Calculated properties

With DFT (r2SCAN), we obtain for Sc6Cu5Ag in Cmmm a position of the reflectivity dip of 480 nm and a reflectance at the local minimum of the reflection spectrum of 28 %.

Calculations on Y3Mg3Pd2Au in P-62m with DFT (r2SCAN) yield a position of the reflectivity dip of 410 nm and a reflectance at the local minimum of the reflection spectrum of 46 %.

With DFT (r2SCAN), we obtain for ScMgZr2 in Pmm2 a position of the reflectivity dip of 440 nm and a reflectance at the local minimum of the reflection spectrum of 54 %.

With DFT (r2SCAN), we obtain for Sr3Pt4As4 in Immm a position of the reflectivity dip of 430 nm and a reflectance at the local minimum of the reflection spectrum of 32 %.

Calculations on La3Al4Si6 in P-3m1 with DFT (r2SCAN) yield a position of the reflectivity dip of 650 nm and a reflectance at the local minimum of the reflection spectrum of 42 %.

Calculations on Sr2RhIr3Si4 in P-4m2 with DFT (r2SCAN) yield a position of the reflectivity dip of 480 nm and a reflectance at the local minimum of the reflection spectrum of 45 %.

With DFT (r2SCAN), we obtain for Ti2PdPtCu2In2 in P-4m2 a position of the reflectivity dip of 510 nm and a reflectance at the local minimum of the reflection spectrum of 41 %.

Calculations on CrMnFeAs in F-43m with DFT (r2SCAN) yield a position of the reflectivity dip of 510 nm and a reflectance at the local minimum of the reflection spectrum of 46 %.

Calculations on LaMgZn2 in Fm-3m with DFT (r2SCAN) yield a position of the reflectivity dip of 510 nm and a reflectance at the local minimum of the reflection spectrum of 53 %.

With DFT (r2SCAN), we obtain for ordered Ba0.5Sr0.5Zn in P4/mmm a position of the reflectivity dip of 650 nm and a reflectance at the local minimum of the reflection spectrum of 61 %.

With DFT (r2SCAN), we obtain for Mg6Ag10In in P-31m a position of the reflectivity dip of 550 nm and a reflectance at the local minimum of the reflection spectrum of 72 %.

Calculations on Sr2Ta2O5N in P4/mmm with DFT (r2SCAN) yield a position of the reflectivity dip of 620 nm and a reflectance at the local minimum of the reflection spectrum of 3 %.

Calculations on Pt6CuGa in Fm-3m with DFT (r2SCAN) yield a position of the reflectivity dip of 650 nm and a reflectance at the local minimum of the reflection spectrum of 60 %.

Calculations on Zr6NiSi2 in P-62m with DFT (r2SCAN) yield a position of the reflectivity dip of 620 nm and a reflectance at the local minimum of the reflection spectrum of 51 %.

With DFT (r2SCAN), we obtain for Ba3Mg2 in P-3m1 a position of the reflectivity dip of 630 nm and a reflectance at the local minimum of the reflection spectrum of 41 %.

Calculations on MgRuAl in I4mm with DFT (r2SCAN) yield a position of the reflectivity dip of 580 nm and a reflectance at the local minimum of the reflection spectrum of 41 %.